DFT results

Within HSE06, the (11-20) surface of Rh3Cu [R-3m] (13.3 Å film) is found to have an electronic DOS in a window of about ±0.2 eV centered on the Fermi energy of 0.859 states/eV per atom. Within GGA-PBEsol, AgLa2Sc [P4mm] is found to have an electronic DOS in a window of about ±0.2 eV centered on the Fermi energy of 1.414 states/eV per atom, an average electron speed at the Fermi level of 2.593 10⁵ m/s, a G_H of 22.46 GPa, an isotropic Young's modulus in the Voigt–Reuss–Hill (VRH) scheme of 55.99 GPa, a C11 of 65.01 GPa and a C12 of 23.42 GPa. Within GGA-PBEsol, the (101) surface plane of Ag4Ca5Pd [P4/mmm] (10.6-Å-thick slab) is found to have an electronic DOS in a window of about ±0.2 eV centered on the Fermi energy of 0.557 states/eV per atom. A (101) film of TiHg (about 14 Å thick) was studied in WC, where its electronic DOS in a window of about ±0.2 eV centered on the Fermi energy equals 1.163 states/eV per atom, its degree of spin polarisation around E_F equals 1.01 % and its largest single-site spin moment (m_max) equals 1.247 Bohr magnetons. Within GGA-PBEsol, LaCo2Zn5 [Immm] is found to have an electronic DOS in a window of about ±0.2 eV centered on the Fermi energy of 0.567 states/eV per atom, a G_H of 33.31 GPa, an isotropic Young's modulus in the Voigt–Reuss–Hill (VRH) scheme of 88.78 GPa, a Poisson's ratio from the Hill-averaged bulk and shear moduli of 0.333, a longitudinal acoustic velocity (polycrystalline average) of 4.131 km/s and a transverse sound velocity v_t of the polycrystalline aggregate of 2.068 km/s. Within rVV10, a two-dimensional crystal of Ni2TaTe3 [P21/m] (1L) is found to have an electronic DOS in a window of about ±0.2 eV centered on the Fermi energy of 0.464 states/eV per atom. Within GGA-PBEsol, the (100) surface plane of Al5BaPd2 [Immm] (10.4-Å-thick slab) is found to have an electronic DOS in a window of about ±0.2 eV centered on the Fermi energy of 0.592 states/eV per atom. The (11-20) surface plane of Mo2C (dimolybdenum carbide) [R-3m] (5.9-Å-thick slab) was studied in r²SCAN, where its electronic DOS in a window of about ±0.2 eV centered on the Fermi energy equals 0.792 states/eV per atom. A (11-20)-oriented film of ordered Sc2In0.5Al0.5 (approx. thickness 7 Å, Cd instead of the outermost Al) was studied in GGA-PBEsol, where its electronic DOS in a window of about ±0.2 eV centered on the Fermi energy equals 1.575 states/eV per atom. The (111) surface of Co6BSn2 [Fm-3m] (17.2 Å film) was studied in r²SCAN+rVV10, where its electronic DOS in a window of about ±0.2 eV centered on the Fermi energy equals 0.452 states/eV per atom, its degree of spin polarisation around E_F equals -18.84 % and its largest single-site spin moment (m_max) equals 1.663 Bohr magnetons. The (110) surface plane of FeGaHfIr [F-43m] (8.7-Å-thick slab) was studied in GGA-PBEsol, where its electronic DOS in a window of about ±0.2 eV centered on the Fermi energy equals 0.746 states/eV per atom, its degree of spin polarisation around E_F equals -57.78 % and its largest single-site spin moment (m_max) equals 1.829 Bohr magnetons. Within TM, the (110) surface plane of N2YZr [P4/mmm] (9.4-Å-thick slab) is found to have an electronic DOS in a window of about ±0.2 eV centered on the Fermi energy of 0.187 states/eV per atom. Ta2Ru [I4/mmm] was studied in r²SCAN+SOC, where its electronic DOS in a window of about ±0.2 eV centered on the Fermi energy equals 0.897 states/eV per atom and its average electron speed at the Fermi level equals 3.667 10⁵ m/s. The (11-20) surface plane of BaGe2Pd [R-3m] (6.4-Å-thick slab) was studied in HSE06 (remark: doubtful), where its electronic DOS in a window of about ±0.2 eV centered on the Fermi energy equals 0.339 states/eV per atom. Within AM05, CoRuSc2 [Fm-3m] is found to have an electronic DOS in a window of about ±0.2 eV centered on the Fermi energy of 0.722 states/eV per atom and an average electron speed at the Fermi level of 4.713 10⁵ m/s. Within mBEEF, a two-dimensional crystal of Cl4OOsTl [C2/m] (1L) (remark: doubtful) is found to have an electronic DOS in a window of about ±0.2 eV centered on the Fermi energy of 0.473 states/eV per atom. The (10-10) surface plane of CuGdIn [P-62m] (6.4-Å-thick slab) was studied in r²SCAN, where its electronic DOS in a window of about ±0.2 eV centered on the Fermi energy equals 0.778 states/eV per atom, its degree of spin polarisation around E_F equals 45.26 % and its largest single-site spin moment (m_max) equals 7.359 Bohr magnetons. Within GGA-PBEsol, the (001) surface of NiB [Cmcm] (5.9 Å film) is found to have an electronic DOS in a window of about ±0.2 eV centered on the Fermi energy of 0.333 states/eV per atom. Within HSE06, the (010) surface of Rh2Ni [Pmmn] (9.2 Å film) is found to have an electronic DOS in a window of about ±0.2 eV centered on the Fermi energy of 0.460 states/eV per atom, a degree of spin polarisation around E_F of -43.85 % and a largest single-site spin moment (m_max) of 1.396 Bohr magnetons. The (010) surface plane of BaIr2Sn2 [Fddd] (8.6-Å-thick slab) was studied in HSE06, where its electronic DOS in a window of about ±0.2 eV centered on the Fermi energy equals 0.408 states/eV per atom. The (101) surface of Nb4BSi [P4/mcc] (5.7 Å film) was studied in r²SCAN, where its electronic DOS in a window of about ±0.2 eV centered on the Fermi energy equals 0.782 states/eV per atom. AlCuNiZn [P4mm] was studied in r²SCAN, where its electronic DOS in a window of about ±0.2 eV centered on the Fermi energy equals 0.329 states/eV per atom and its average electron speed at the Fermi level equals 8.291 10⁵ m/s. A two-dimensional crystal of Mo4ReS8Se2 [Cm] (1L) was studied in TASK (remark: doubtful: the average over energy may be far from the value at the Fermi level itself, and can even change the other way), where its electronic DOS in a window of about ±0.2 eV centered on the Fermi energy equals 0.432 states/eV per atom. The (100) surface of BaMg2AuSi [I4mm] (9.1 Å film) was studied in HSEsol, where its electronic DOS in a window of about ±0.2 eV centered on the Fermi energy equals 0.377 states/eV per atom. The (010) surface plane of La3PSe2 [C2/m] (19.1-Å-thick slab) was studied in HSE12s, where its electronic DOS in a window of about ±0.2 eV centered on the Fermi energy equals 0.410 states/eV per atom. A (001)-oriented film of LaRuSn (~10 Å thick, indexed on the ordered crystal's axes, outermost La replaced by Ce) was studied in r²SCAN, where its electronic DOS in a window of about ±0.2 eV centered on the Fermi energy equals 0.870 states/eV per atom. A (11-20)-oriented film of CoFe3Ni (approx. thickness 7 Å, Mn instead of the outermost Fe) was studied in GGA-PBEsol, where its electronic DOS in a window of about ±0.2 eV centered on the Fermi energy equals 0.994 states/eV per atom, its degree of spin polarisation around E_F equals -50.52 % and its largest single-site spin moment (m_max) equals 3.728 Bohr magnetons. Within TASK, the (010) surface plane of NbTa3V [C2/m] (9.1-Å-thick slab) is found to have an electronic DOS in a window of about ±0.2 eV centered on the Fermi energy of 1.325 states/eV per atom. Fe2Pd5Pt2 [C2/m] was studied in GGA-PBEsol, where its electronic DOS in a window of about ±0.2 eV centered on the Fermi energy equals 0.894 states/eV per atom, its degree of spin polarisation around E_F equals -18.43 %, its G_H equals 74.66 GPa, its isotropic Young's modulus in the Voigt–Reuss–Hill (VRH) scheme equals 200.7 GPa, its largest single-site spin moment (m_max) equals 3.199 Bohr magnetons and its Poisson's ratio from the Hill-averaged bulk and shear moduli equals 0.344. Within HSE06, Ti3Ir [Fm-3m] is found to have an electronic DOS in a window of about ±0.2 eV centered on the Fermi energy of 1.179 states/eV per atom and an average electron speed at the Fermi level of 3.631 10⁵ m/s. Within r²SCAN+SOC, the (010) surface plane of Bi7La3 [Cmmm] (13.1-Å-thick slab) is found to have an electronic DOS in a window of about ±0.2 eV centered on the Fermi energy of 0.621 states/eV per atom. ordered Hf0.5Ti0.5N [P63/mmc] was studied in r²SCAN+SOC, where its electronic DOS in a window of about ±0.2 eV centered on the Fermi energy equals 0.057 states/eV per atom.